First-principles data

compound & symmetry & system & method & remark & result \\
\hline
non-crystalline SiO$_{2}$ with 4.1 surface OH groups per square nanometer & - & MoO2Cl2 adsorbed on a full inhibitor layer of trimethoxy(phenyl)silane (bound by SiPh(OMe)3 + H* → SiC8H11O2* + CH4O; 2.1 per nm²), A = 1.45 nm² per cell & r2SCAN+rVV10 & one patch of a glass that a learned potential made; the slab has a lower form & shortest chlorine–hydrogen distance, from the molecule to the surface 2.40 Å; d(Mo_mol···O_inh), shortest 2.51 Å; shortest molybdenum–oxygen distance, from the molecule to the surface 2.22 Å; h(Mo) of the precursor above the uppermost heavy atom of the unperturbed layer -2.6 Å; Q$_{Bader}$(adsorbate) -0.12 e \\
reaction Ir(cyclo[CCHCHCHCH])(C2H4)2* → Ir(C2H4)2* + cyclo[CCHCHCHCH]* on Si-terminated IrSi(011) (axes b < a < c) & - & - & harmonic transition-state theory on r2SCAN+rVV10//rev-vdW-DF2 & the same calculation in rev-vdW-DF2 missed its lab check on barriers & log10 of the forward rate coefficient in s⁻¹ at 200 °C 3.6; log10 of the forward rate coefficient in s⁻¹ at 300 °C 5.3; log10 of the forward rate coefficient in s⁻¹ at 400 °C 6.5; log10 k$_{b}$ (s⁻¹ per site, unit coverages) at 300 °C 1.0 \\
NiSi (nickel monosilicide) & Pnma & V_Ni–P complex, 5 Ni and 3 Si neighbouring P, after migration of one Si from its own sublattice to that of Ni, energy to create the vacancy included, P supplied by P2 gas, Ni removed to a pure Ni reservoir & RPBE on rescaled r2SCAN geometries & not checked against measurements & heat of solution without zero-point correction 2.06 eV; energy of solution corrected for zero-point vibrations using r2SCAN frequencies 2.10 eV \\
reaction Al(N(CH3)2)2(iPr-amd)* → Al(N(CH3)2)(iPr-amd)* + N(CH3)2* on Al/Ni-terminated NiAl(110) & - & iPr-amd: N,N'-diisopropylacetamidinate & optB88-vdW//rev-vdW-DF2 & this method puts whole depositions too far uphill & ΔE$_{rxn}$ (species adsorbed separately) -0.23 eV \\